Within HSE06, the lanthanum-fluorine pair (LaZr–FO) in monoclinic ZrO₂ (charge +1, spin 1/2, on the O site with 3 Zr at a mean 2.09 Å, about C1 symmetry, nucleus: Zr with 7 O at 2.03 to 2.47 Å, 2.06 Å from the atom with the most spin) (remark: a lower, rearranged state exists) is found to have a quadrupolar coupling constant of ⁹¹Zr of 29.2 MHz, a η of 0.59, a spin density integrated over the atom's Voronoi cell of -0.016 electrons, a site-projected net spin of s character (PAW sphere) of -0.002 electrons, a p-projected spin magnetization within the atom's PAW sphere of -0.001 electrons and a d-orbital spin population in the atom's PAW sphere of -0.011 electrons.

Within HSE06, the zirconium-scandium pair (ZrAl–ScAl) in AlN (charge -1, spin 1, about Cs symmetry, nucleus: Zr with 5 N at 2.09 to 2.71 Å, part of the defect and with the most spin) (remark: not checked against measurements) is found to have a quadrupolar coupling constant of ⁹¹Zr of -29.1 MHz and a η of 0.59.

Within DD-PBE0 on HSE06 geometries, the vacancy-lanthanum pair (VO–LaZr) in zircon (ZrSiO₄) (charge 0, spin 1/2, about Cs symmetry, nucleus: Zr with 8 O at 2.10 to 2.28 Å, 3.64 Å from the atom with the most spin) (remark: this charge is never the stable one) is found to have a quadrupolar coupling constant of ⁹¹Zr of 24.3 MHz and a spin density integrated over the atom's Voronoi cell of 0.010 electrons.

The carbon-aluminum pair (CO–AlHf) in ordered Hf₀.₅Zr₀.₅O₂ [Pc, No. 7] (polar orthorhombic phase, Hf and Zr in alternate (001) planes, charge 0, spin 1/2, on the O site with 2 Hf and 1 Zr at a mean 2.11 Å, about C1 symmetry, nucleus: Zr with 7 O at 2.03 to 2.78 Å and 1 C at 2.31 Å, 2.31 Å from the atom with the most spin) was studied in PBEsol on HSE06 geometries, where its quadrupolar coupling constant of ⁹¹Zr equals 23.4 MHz and its spin density integrated over the atom's Voronoi cell equals 0.008 electrons.

Within DD-PBE0 on HSE06 geometries, the zirconium-phosphorus pair (ZrSi–PSi) in low quartz (SiO₂) (charge 0, spin 1/2, about C1 symmetry, nucleus: Zr with 5 O at 1.92 to 2.76 Å, part of the defect, 3.15 Å from the atom with the most spin) (remark: this charge is never the stable one) is found to have a quadrupolar coupling constant of ⁹¹Zr of 45.6 MHz and a spin density integrated over the atom's Voronoi cell of 0.001 electrons.